Calculations on ordered BaHf₀.₅Zr₀.₅O₃ (P4/mmm) ((001) in-plane biaxial strain of -2.4%) with r2SCAN yield a lowest optical phonon at the zone centre (negative if imaginary) of -52.91 cm⁻¹.
With mBEEF, we obtain for Ag2InGaO4 (R-3m) (1 + 1 superlattice) (remark: doubtful: it includes the strain energy of another functional's geometry) a formation energy of -1.28 eV/atom.
With MACE-MPA-0 (machine-learned potential), we obtain for Na2GeBr4 (Cmmm) a bulk modulus of 15 GPa.
Calculations on La₂CoSn (R3m) ((112̄0) in-plane biaxial strain of +1.6%) with vdW-DF3-opt1 yield a theoretical band gap of 0.00 eV.
Calculations on BaSrCuZn (R3m) with HSE06 (remark: doubtful) yield a mean Fermi velocity of 4.773 10⁵ m/s.
Calculations on NaIF₂ (P6₃/mmc) with vdW-DF3-opt1 yield a formation energy of -1.97 eV/atom.
Measurements on unstrained YCuO2 (phase not stated) find an optical gap of 3.5 eV. Calculations on 3R-YCuO₂ ((112̄0) in-plane biaxial strain of +1%) with PBEsol yield a theoretical band gap of 2.58 eV.
With r2SCAN, we obtain for In2Ga2Al2SbAs5 (P1) a volume of 25.5 Å³/atom.
With AM05, we obtain for beta-Nb2C (P-31m) a lowest optical phonon at the zone centre (negative if imaginary) of 145.0 cm⁻¹.
Calculations on Nb₃Ni₂ (I4/mmm) with MACE-MPA-0 (machine-learned potential) yield a formation energy of -0.15 eV/atom.
With PBEsol, we obtain for ordered Zr₀.₅Ti₀.₅TaSi (Cm) a phonon-limited resistivity at 300 K of 28.9 μΩ cm.
Calculations on Ca₃SnSe₄ (P4/mmm) ((001) in-plane biaxial strain of -2.4%) with PBEsol yield a volume of 24.7 Å³/atom.